Computed values

With r²SCAN, we obtain for a defect pair of a vacancy on the O sublattice and the H interstitial (V_O–Hᵢ) in cubic O₃Sc₂ (space group Ia-3) (remark: at or just beyond a band edge in HSE06) a transition level above valence band (-1/-2) of 4.88 eV.